Ba₂O₆YZr (C2/m), under biaxial strain of -2.4% in the (001) plane
functional: r²SCAN
DOS near E_F (about ±0.2 eV): 0.994 states/eV per atom
strain energy: 11.02 meV/atom
average in-plane stress (tensile positive): -4.716 GPa

HfMoRhZr (P4mm), at a pressure of 9 GPa
functional: optB88-vdW
DOS near E_F (about ±0.2 eV): 0.835 states/eV per atom
average v_F: 3.352 10⁵ m/s

Au₃CaSc₂ (P4/mmm)
functional: r2SCAN+rVV10
DOS near E_F (about ±0.2 eV): 0.612 states/eV per atom

N₂Zr₃ (R3̄m), under uniaxial strain of +2.4% in the [11̄00] direction
functional: GGA-PBEsol
DOS near E_F (about ±0.2 eV): 0.544 states/eV per atom
strain energy: 6.633 meV/atom
uniaxial stress σ (positive in tension): 6.561 GPa

Pt2Fe7 (P-31m)
functional: LDA
DOS near E_F (about ±0.2 eV): 1.085 states/eV per atom
spin polarisation near the Fermi level: -57.15 %
largest local spin magnetic moment μ_spin: 2.658 Bohr magnetons

Cu₃P₂ (copper(II) phosphide) (P4̄m2)
functional: LDA
DOS near E_F (about ±0.2 eV): 0.398 states/eV per atom

CuGe₃Sr (I4mm), with the lattice vectors of SrPtGe₃
functional: GGA-PBEsol
DOS near E_F (about ±0.2 eV): 0.250 states/eV per atom

Ca4CoCuAg2N2 (I4/mmm)
functional: GGA-PBEsol
DOS near E_F (about ±0.2 eV): 0.488 states/eV per atom
spin polarisation near the Fermi level: -19.05 %
VRH shear modulus G: 39.82 GPa
Young's modulus (Voigt–Reuss–Hill average): 101.1 GPa
elastic stiffness constant C11: 100.0 GPa
elastic stiffness constant C12: 52.47 GPa

AlMoTiZn (Pmmm)
functional: vdW-DF3-opt1
DOS near E_F (about ±0.2 eV): 0.515 states/eV per atom
average v_F: 4.155 10⁵ m/s

Hf₃S₂SeTe₃ (R3), under biaxial strain of -1% in the (0001) plane
functional: rVV10
DOS near E_F (about ±0.2 eV): 0.230 states/eV per atom
strain energy: 1.762 meV/atom
average in-plane stress (tensile positive): -1.057 GPa

RhWZr₂ (P4/mmm)
functional: vdW-DF-cx
DOS near E_F (about ±0.2 eV): 0.687 states/eV per atom
average v_F: 3.741 10⁵ m/s

N₂NbV (Pmm2)
functional: HSE
DOS near E_F (about ±0.2 eV): 0.053 states/eV per atom

Ti2CSi (Pmc21)
functional: LDA
DOS near E_F (about ±0.2 eV): 0.260 states/eV per atom

TiZn₂Zr (P4mm)
functional: GGA-PBEsol
DOS near E_F (about ±0.2 eV): 0.781 states/eV per atom
average v_F: 3.077 10⁵ m/s
VRH shear modulus G: 48.10 GPa
Young's modulus (Voigt–Reuss–Hill average): 125.5 GPa
elastic stiffness constant C11: 149.6 GPa
elastic stiffness constant C12: 73.50 GPa

MgHfPdIn (F-43m)
functional: OFR2
DOS near E_F (about ±0.2 eV): 0.406 states/eV per atom

Nb2MnRu (Fm-3m)
functional: GGA-PBEsol
remark: doubtful
DOS near E_F (about ±0.2 eV): 0.998 states/eV per atom

AlCoRu (Cmcm), under biaxial strain of +0.8% in the (001) plane
functional: GGA-PBEsol
DOS near E_F (about ±0.2 eV): 0.907 states/eV per atom
spin polarisation near the Fermi level: -17.30 %
largest local spin magnetic moment μ_spin: 1.579 Bohr magnetons
strain energy: 1.965 meV/atom
average in-plane stress (tensile positive): 3.137 GPa

C15 HfNi₂
functional: HSE12s
DOS near E_F (about ±0.2 eV): 0.369 states/eV per atom

Ge₃Ti₂Zn (Amm2)
functional: r2SCAN+SOC
DOS near E_F (about ±0.2 eV): 0.474 states/eV per atom

AlScZr2 (Pmm2)
functional: r²SCAN
DOS near E_F (about ±0.2 eV): 1.202 states/eV per atom
average v_F: 2.354 10⁵ m/s
direction-averaged Drude plasma frequency: 3.489 eV
direction-averaged resistivity scaling figure of merit (ρ_0λ): 11.26 10⁻¹⁶ Ω m²

Hf2MoIn (P4/mmm)
functional: r²SCAN
DOS near E_F (about ±0.2 eV): 0.505 states/eV per atom
average v_F: 4.443 10⁵ m/s

Au₂Br₃Cl (Pm), at a pressure of 4 GPa
functional: r2SCAN+D3(BJ)
remark: doubtful
DOS near E_F (about ±0.2 eV): 0.539 states/eV per atom

BaInSi2Ge (Imm2), on the lattice of BaInGa2Ge
functional: HSEsol
DOS near E_F (about ±0.2 eV): 0.356 states/eV per atom

Mo3Pb (Pm-3n)
functional: HSE
DOS near E_F (about ±0.2 eV): 0.444 states/eV per atom

Ru3Rh (P63/mmc)
functional: HSE
DOS near E_F (about ±0.2 eV): 0.708 states/eV per atom

InLaSi₂ (P3̄m1), under biaxial strain of -3% in the (112̄0) plane
functional: r²SCAN
DOS near E_F (about ±0.2 eV): 0.297 states/eV per atom
strain energy: 16.70 meV/atom
average in-plane stress (tensile positive): -3.750 GPa

AlCu (Cmme)
functional: r²SCAN
remark: doubtful
DOS near E_F (about ±0.2 eV): 0.234 states/eV per atom

Cu₄Mo (I4/m), with the lattice vectors of MoNi₄
functional: GGA-PBEsol
DOS near E_F (about ±0.2 eV): 0.944 states/eV per atom
direction-averaged Drude plasma frequency: 3.457 eV
basal-plane Drude plasma energy ħω_p: 3.330 eV
c-axis Drude plasma frequency: 3.698 eV
direction-averaged resistivity scaling figure of merit (ρ_0λ): 10.98 10⁻¹⁶ Ω m²
in-plane ρ_0 × λ (⊥ c): 11.45 10⁻¹⁶ Ω m²

AuNb₄ (I4/m)
functional: LDA
DOS near E_F (about ±0.2 eV): 0.962 states/eV per atom

Al₃Cd₅ (P4/mmm), with the lattice vectors of Ag₅Al₃
functional: LDA
DOS near E_F (about ±0.2 eV): 0.376 states/eV per atom

Hf2CoN (Cmcm), -1.6% uniaxial strain along [010]
functional: HSEsol
DOS near E_F (about ±0.2 eV): 0.333 states/eV per atom
strain energy: 3.075 meV/atom
uniaxial stress σ (positive in tension): -4.667 GPa

GeSiSn₈ (I4̄)
functional: GGA-PBEsol
DOS near E_F (about ±0.2 eV): 0.035 states/eV per atom